Calculated properties

Formula; Space group; Theory; Result
ScFe2BP; I4mm, tetragonal; r2SCAN; "mean Bader charge on scandium atoms 1.61 e; mean Bader charge on iron atoms 0.24 e; mean Bader charge on boron atoms -0.71 e; mean Bader charge on phosphorus atoms -1.38 e"
Sc2HfGaC; P4/mmm; r2SCAN; "size of the Hf NMR quadrupolar coupling CQ 5629 MHz; highest ν_NQR(Hf) 1206 MHz; Vzz(Ga) -0.44 ×10²¹ V/m²; asymmetry parameter of the electric field gradient at Ga 0.00; size of the Ga NMR quadrupolar coupling CQ 1.80 MHz; highest ν_NQR(Ga) 0.900 MHz"
Fr2KCrCl6; Fm-3m, cubic; HSE06; "calculated minimum direct band gap 4.19 eV; calculated Eg^SOC 4.15 eV"
SrRuGa4; Pmma, orthorhombic; r2SCAN; "L* 77; CIE a* -4; yellowness (b*) 0.00; C*ab 4"